Computed values

BaYAs in I4/mmm, (100) surface, 4.5 Å film by DFT (PBE) -> calculated band gap E$_g$ 0.00 eV
NbWSe3Te in P3m1, P substituting for Se (site 3 of 3), under -1% of biaxial strain in the (0001) plane, 1 in 12 by rev-vdW-DF2 -> lattice parameter a 3.401 Å, length of lattice vector c 13.05 Å, avg. dopant–NN distance (3 neighbors) 2.399 Å, relative variation of the volume per atom -1.006 %
CuAlTi$_2$O$_6$ in R3, neutral Cu monovacancy, 40-atom cell by DFT (PBEsol) -> calculated widest DOS gap near the Fermi level E$_F$ 1.317 eV, calculated energy gap between occupied and unoccupied states 0.000 eV
hcp Al in P63/mmc, (10-10) surface, 14.8 Å film by DFT (PBE) -> surface energy γ 0.83 J/m^2 [experimental value: Al (Fm-3m): mean surface energy = 0.98 J/m² (crystal-vapor)]
NaLiN$_2$O$_6$ in R-3 by DFT (PBE) -> bulk modulus B$_0$ 32 GPa
AlInN$_2$ in R3m by rev-vdW-DF2 -> hole effective mass m$_h$* harmonically averaged over directions 0.352 m0
Ti$_4$Pt$_4$Sn$_3$Pb in P-43m by DFT (PBEsol) -> bulk modulus B$_0$ 148 GPa
(100) Al$_3$As$_2$Sb surface in Imm2, 4.1 Å film by HSE06 hybrid DFT -> E$_{vac}$ − E$_{VBM}$ 5.93 eV
HfVS$_4$ in C2/m, 2D sheet, 1 layer by r²SCAN+D3(BJ) (remark: doubtful: it includes the strain energy of another functional's geometry) -> ΔE$_f$ -1.34 eV per atom
LiPSe$_2$ in Cc, neutral Se monovacancy (2-fold site), under +2.4% of biaxial strain in the (100) plane (on the ordered crystal's own axes), 32-atom cell, from the pure elements by PBEsol+D3(BJ) (remark: doubtful: it includes the strain energy of another functional's geometry) -> defect formation energy 1.68 eV
Ru (elemental ruthenium), (111) slab, about 11 Å thick, with Cu for the outermost Ru by DFT (PBE) -> workfunction 4.73 eV
Li$_2$S (dilithium sulfide) in Immm, substitutional P on the S site, under +3.6% of biaxial strain in the (110) plane, 1 in 8 by DFT (PBEsol) -> total spin moment per cell 1 μ_B, maximum site-projected spin moment 0.568 μ_B
Ta$_2$Pt$_2$S$_5$ClSe$_2$ in Cm, close pair by PBE+D3(BJ) -> shortest Cl···Cl pair distance d$_{min}$ 3.379 Å
cubic Laves phase HfW$_2$, substitutional Y on the Hf site, 1 in 8 by LDA (VWN) -> N(E) within ~0.4 eV of E$_F$ 0.528 states/eV per atom
(100) TiNbP$_2$ surface in Imm2, 5.0 Å film by rev-vdW-DF2 -> workfunction 4.41 eV
Sn2ZrTiO6 in R3m, Hf substituting for Zr, 1 in 4 by PBE0 -> calculated widest DOS gap near the Fermi level E$_F$ 3.923 eV, calculated energy gap between occupied and unoccupied states 3.923 eV
Li$_2$TaNbO$_6$ in R3 by PET-OMat-S (machine-learned potential) -> arithmetic mean of the Voigt and Reuss shear moduli 67.98 GPa, Young's modulus E in the Hill approximation 170.2 GPa, ΔH$_{mix}$ relative to LiTaO$_3$ (R3c) and LiNbO$_3$ (R3c) 2.717 meV/atom, ν$_{VRH}$ 0.252, aggregate compressional wave velocity V$_P$ 5.930 km/s, aggregate shear-wave velocity V$_S$ 3.415 km/s
Mg$_3$P$_2$ (trimagnesium diphosphide) in P-3m1, (11-20) surface, 10.3 Å film by DFT (PBE) (remark: doubtful: it includes the strain energy of another functional's geometry) -> surface energy γ 0.85 J/m^2
Ru$_3$IrNi$_2$Al$_6$ in P4mm, neutral Al on the Ni site (site 2 of 2), 24-atom cell, from the pure elements by SCAN (remark: doubtful: it includes the strain energy of another functional's geometry) -> defect formation energy 1.20 eV
In$_2$GaSb$_3$ in Cm by r2SCAN meta-GGA -> lattice parameter a 7.852 Å, b-axis lattice constant 13.61 Å, length of lattice vector c 4.527 Å
auricupride (Cu$_3$Au), (111) surface, 11.0 Å film by EAM (force field) -> surface energy γ 1.32 J/m^2
Ge$_2$Si in P3m1, substitutional As on the Ge site (next to 3 Ge and 1 Si), under +4.5% of biaxial strain in the (0001) plane ({111} on the underlying cubic axes), 2.78% As by DFT (PBEsol) -> lattice parameter a 4.138 Å, length of lattice vector c 9.500 Å, avg. dopant–NN distance (4 neighbors) 2.532 Å, relative variation of the volume per atom -0.166 %
(010) InGaAlP$_3$ surface in Imm2, 7.9 Å film by DFT (PBEsol) -> E$_{vac}$ − E$_{VBM}$ 5.39 eV
W2Mo3Si3 in C2/c, Ge substituting for Si (next to 4 Mo, 2 Si and 4 W), 1 in 12 by r2SCAN meta-GGA -> lattice parameter a 10.83 Å, b-axis lattice constant 9.664 Å, length of lattice vector c 4.907 Å, avg. dopant–NN distance (10 neighbors) 2.593 Å, relative variation of the volume per atom 0.547 %
(100) CuBiOTe surface in P4/nmm, 8.1 Å film by DFT (PBE) -> mean nearest-neighbour distance 2.354 Å, height difference between the highest and lowest nuclei in the film 6.319 Å, minimum atomic pair distance r$_{min}$ 2.134 Å
(110) zinc-blende mercury(II) selenide surface in F-43m, 6.6 Å film by PBE+D3(BJ) -> calculated band gap E$_g$ 0.66 eV [experimental value: bulk HgSe (F-43m): band gap = 0.0 eV (zero-gap material)]
(010) MnFeCo$_2$ surface in Immm, 6.1 Å film by DFT (PBEsol) -> net magnetization 2.40 μB/atom
WSSe, neutral S monovacancy in a sheet, 36-atom cell by DFT (PBEsol) (remark: doubtful) -> E$_{vac}$ − E$_{VBM}$ 5.08 eV
GaAlPSb in R3m, Ge substituting for P, 1 in 7 by DFT (PBEsol) -> substitution energy 0.97 eV
KMgZn3AsO3 in Amm2 by DFT (PBE) -> electron effective mass m* 0.08 m0
(111) CaF2-type cobalt disilicide surface, 12.3 Å film by DFT (PBE) -> workfunction 4.92 eV [experimental value: CoSi2 (Fm-3m): work function = 4.55 eV (polycrystal)]
CsRbSb2O6 in Fm-3m, Sn-for-Sb substitution, Sn doping level: 25% by r²SCAN+rVV10 -> N(E) within ~0.4 eV of E$_F$ 0.312 states/eV per atom